Task: estimate the r²SCAN result for a neutral Vac_{Se} center (site 5 of 6) in TaMo3Se6Te2 [P1, triclinic] (24-atom cell, μi = μi(pure element)) (remark: doubtful: it includes the strain energy of another functional's geometry).
Answer: formation energy 2.63 eV

Q: What does r²SCAN give for a vanadium-on-chromium substitution (9-fold site) in Cr2As [P4/nmm, tetragonal] (1 out of 16) (remark: doubtful: the cells may be in different spin or electronic states, so their differences needn't come from the stated change)?
A: The density of states within about 0.4 eV of the Fermi level is 0.525 states/eV per atom, the spin polarisation near the Fermi level is 37.03 %, the net spin moment of the cell is 23.4 μB and the largest spin moment on one atom is 3.675 μB.